{"compound": "Al2S3", "space_group": "R-3c", "system": "(10-10) surface, 3.5 Å film", "method": "hybrid DFT (HSE06)", "ionization energy [eV]": 7.03}
{"compound": "PtRuPd2Ni2Si3", "space_group": "Amm2", "method": "MACE-MPA-0 (machine-learned potential)", "arithmetic mean of the Voigt and Reuss shear moduli [GPa]": 66.22, "Young's modulus E in the Hill approximation [GPa]": 177.1, "maximum zone-centre vibrational frequency of the computational cell [1/cm]": 361.4, "mixing energy relative to PtPd3Ni2Si3 and PtRu3Ni2Si3 in the Amm2 structure [meV/atom]": 8.956, "Poisson's ratio (Voigt–Reuss–Hill average)": 0.337, "polycrystalline longitudinal elastic wave velocity v_l [km s⁻¹]": 5.205}
{"compound": "α-GaN(10-10)", "system": "8.3 Å slab", "method": "PBEsol+D3", "calculated smallest direct gap [eV]": 1.519, "measured": "bulk GaN (P63mc): band gap 3.39 eV (300 K)"}
{"compound": "Sc2Ni2Sn(100)", "space_group": "P4/mbm", "system": "3.5 Å slab", "method": "DFT (r2SCAN)", "work function [eV]": 3.23}
{"compound": "ordered InSe0.5S0.5", "space_group": "P6_3mc", "system": "free-standing 2D crystal, 2-layer", "method": "HSE06@PBE", "calculated bandgap energy [eV]": 1.86}
{"compound": "ordered MnSe0.5Te0.5", "space_group": "Cm", "system": "neutral vacancy on the tellurium sublattice (V_Te), supercell size: 32 atoms, reference: pure elements", "method": "DFT (LDA)", "remark": "doubtful: it includes the strain energy of another functional's geometry", "E_f [eV]": 3.33}
{"compound": "ordered GaTe0.25Se0.5S0.25", "space_group": "P3m1", "method": "PBE+D3(BJ)", "calculated maximum gap around the Fermi energy [eV]": 0.563, "calculated E_LUMO − E_HOMO [eV]": 0.563}
{"compound": "delta-FeSe", "system": "arsenic atom occupying a selenium lattice site (As_Se), x_As = 25%", "method": "DFT-PBE", "average DOS within approximately ±0.4 eV of the Fermi level [states/eV per atom]": 1.120, "spin polarisation near the Fermi level [%]": -41.52, "net spin magnetic moment per cell [μB]": 8.497, "largest local magnetic moment (spin contribution) [μB]": 2.398}
{"compound": "CdCl2", "space_group": "R-3m", "system": "free-standing 2D crystal, 3-layer", "method": "hybrid DFT (HSE06)", "CBM depth below vacuum [eV]": 3.78}
{"compound": "hexagonal GdCl3(0001)", "system": "8.1 Å slab", "method": "DFT-PBEsol", "largest local magnetic moment (spin contribution) [μB]": 6.781}
{"compound": "Cd5S3Se2", "space_group": "Cm", "system": "neutral Cd vacancy (site 1 of 5), 30-atom cell, from the pure elements", "method": "PBEsol+D3(BJ)", "remark": "doubtful: it includes the strain energy of another functional's geometry", "E_f [eV]": 4.07}
{"compound": "WSSe", "space_group": "P-3m1", "system": "free-standing 2D crystal, 2-layer", "method": "PBE+D3(BJ)", "CBM depth below vacuum [eV]": 3.40}
{"compound": "HfZr2Se6", "space_group": "R-3", "system": "free-standing 2D crystal, 2-layer", "method": "DFT-PBE", "calculated bandgap energy [eV]": 0.52}
{"compound": "MgPb4SnS6(110)", "space_group": "P2/m", "system": "3.6 Å slab", "method": "hybrid DFT (HSE06)", "CBM depth below vacuum [eV]": 3.33}
{"compound": "CdHgZnTe3(010)", "space_group": "Cm", "system": "4.6 Å slab", "method": "DFT-PBE", "ionization energy [eV]": 5.28}
{"compound": "ordered ZnS0.5Se0.5", "space_group": "P-4m2", "method": "B3LYP", "calculated maximum gap around the Fermi energy [eV]": 2.864, "calculated E_LUMO − E_HOMO [eV]": 2.864}